Computed values

With rev-vdW-DF2, we obtain for ZnEt2 adsorbed on Ru(0001), with a quarter layer of O in hcp hollows (2×2) (coverage 0.57 per nm², reacted: split into ZnC2H5 (on Ru) and C2H5 (on Ru), 1 Zn-C bond opened) (remark: not checked against measurements; other products may be lower) an energy change on reactive adsorption of the gas-phase molecule (negative if exothermic) of -1.85 eV. With rev-vdW-DF2//r2SCAN+rVV10, we obtain for Si2Cl6 precursor or reactant on an unpassivated monoclinic HfO2(-111) surface (coverage 0.76 per nm², reacted: split into Si2Cl4 (on Hf and O) and 2 × Cl (on Hf), 2 Si-Cl bonds opened) (remark: not checked against measurements; other products may be lower) an energy change on reactive adsorption of the gas-phase molecule (negative if exothermic) of -3.54 eV. Calculations on NF3 adsorbed on bare Ti(0001) (coverage 0.84 per nm², reacted: split into N (on Ti) and 3 × F (on Ti), 3 F-N bonds opened) with rev-vdW-DF2 (remark: the same calculation in r2SCAN+rVV10 missed its lab check; the program warned about an electronic state; other products may be lower) yield an energy change on reactive adsorption of the gas-phase molecule (negative if exothermic) of -18.50 eV. Calculations on EtSH adsorbed on bare β-Ga2O3(010) (coverage 0.73 per nm², reacted: split into C2H5S (on Ga) and H (on O), 1 S-H bond opened) with HSE06-D3//r2SCAN+rVV10 (remark: not checked against measurements; the surface is metastable, as it has a lower form; other products may be lower) yield an energy change on reactive adsorption of the gas-phase molecule (negative if exothermic) of -3.06 eV. Calculations on B2H6 adsorbed on bare cubic TaN(100), distorted (coverage 0.65 per nm², reacted: 1 of its B on 1 N and 1 Ta, 2 of its H on 1 Ta, 1 of its B on 1 Ta, rearranged, and in the adsorbate 1 B-H bond opened) with RPBE (remark: the same calculation in r2SCAN+rVV10 missed its lab check; the thin slab distorts; the surface is metastable, as it has a lower form; other products may be lower) yield an energy change on reactive adsorption of the gas-phase molecule (negative if exothermic) of -0.93 eV. With rev-vdW-DF2, we obtain for SiH3(NiPr2)/Ta(110), clean surface (coverage 0.81 per nm², reacted: split into SiC6H14N (on Ta) and 3 × H (on Ta), 3 Si-H bonds opened) (remark: the same calculation in r2SCAN+rVV10 missed its lab check; other products may be lower) an energy change on reactive adsorption of the gas-phase molecule (negative if exothermic) of -4.89 eV. Calculations on MoO2Cl2 on Si(111) whose top Si atoms each carry one H (coverage 0.87 per nm², reacted: split into MoOCl2 (on H and Si) and O (on Si), 1 Mo-O bond opened) with ωB97M-V//r2SCAN+rVV10 (remark: not checked against measurements; other products may be lower) yield an energy change on reactive adsorption of the gas-phase molecule (negative if exothermic) of -1.08 eV. With ωB97M-V//r2SCAN+rVV10, we obtain for Hf(NEtMe)4 adsorbed on α-cristobalite SiO2(101) with 4.9 single silanols per nm² (coverage 0.61 per nm², reacted: HfC12H34N4 (with H2 from the surface, on O)) (remark: the same calculation in r2SCAN+rVV10 missed its lab check; other products may be lower) an energy change on reactive adsorption of the gas-phase molecule (negative if exothermic) of -3.01 eV. With rev-vdW-DF2//r2SCAN+rVV10, we obtain for ClF3 on am-InGaZnO4 with a surface OH concentration of 6.9×10¹⁴ cm⁻² (coverage 0.86 per nm², reacted: split into OF2Cl (with O from the surface, on In) and F (on In), 1 Cl-F bond opened) (remark: not checked against measurements; one small patch, and a learned potential made the glass; the surface is metastable, as it has a lower form; other products may be lower) an energy change on reactive adsorption of the gas-phase molecule (negative if exothermic) of -2.21 eV. Calculations on InMe3 adsorbed on bare wurtzite ZnO(10-10) (coverage 0.75 per nm², reacted: split into InC2H6 (on O) and CH3 (on Zn), 1 In-C bond opened) with rev-vdW-DF2//r2SCAN+rVV10 (remark: not checked against measurements; other products may be lower) yield an energy change on reactive adsorption of the gas-phase molecule (negative if exothermic) of -1.73 eV. Calculations on SF6 on θ = 0.5 ML O (threefold hollows, 2×1) on Mo(110) (coverage 0.89 per nm², reacted: split into SF3 (on O) and 3 × F (on Mo), 3 S-F bonds opened) with rev-vdW-DF2 (remark: not checked against measurements; other products may be lower) yield an energy change on reactive adsorption of the gas-phase molecule (negative if exothermic) of -4.38 eV. Calculations on SF4/NiSi(010), clean surface, Pnma setting (b shortest) (coverage 0.89 per nm², reacted: split into SF2 (on Ni) and 2 × F (on Si), 2 S-F bonds opened) with vdW-DF2 (remark: not checked against measurements; the thin slab distorts; the surface is metastable, as it has a lower form; other products may be lower) yield an energy change on reactive adsorption of the gas-phase molecule (negative if exothermic) of -4.96 eV. With r2SCAN+rVV10, we obtain for XeF2/Pt(111), clean surface (coverage 0.94 per nm², reacted: split into Xe (on Pt) and 2 × F (on Pt), 2 Xe-F bonds opened) (remark: this method missed its lab check; other products may be lower) an energy change on reactive adsorption of the gas-phase molecule (negative if exothermic) of -3.14 eV. With rev-vdW-DF2//r2SCAN+rVV10, we obtain for Si2Cl6 on clean anatase TiO2(101) (coverage 0.86 per nm², reacted: split into SiOCl3 (with O from the surface, unbound), Cl (on Ti) and SiCl2 (on O), 1 Si-Si and 1 Si-Cl bonds opened) (remark: not checked against measurements; electrons probably enter the slab's conduction band, so it's sensitive to the cell and method; other products may be lower) an energy change on reactive adsorption of the gas-phase molecule (negative if exothermic) of -1.69 eV. With RPBE-D3//r2SCAN+rVV10, we obtain for AlMe2(OiPr) adsorbed on bare α-Al2O3(0001) (coverage 0.73 per nm², reacted: split into AlC4H10O (on Al and O) and CH3 (on Al), 1 Al-C bond opened) (remark: not checked against measurements; counts from the monomer, though the vapour can be largely dimers; other products may be lower) an energy change on reactive adsorption of the gas-phase molecule (negative if exothermic) of -4.53 eV. Calculations on the H2S/IrO2(110) adsorption system with a bare substrate (coverage 0.83 per nm², reacted: split into SH (on Ir) and H (on O), 1 S-H bond opened) with vdW-DF2 (remark: the same calculation in r2SCAN+rVV10 missed its lab check; the thin slab distorts; other products may be lower) yield an energy change on reactive adsorption of the gas-phase molecule (negative if exothermic) of -2.38 eV.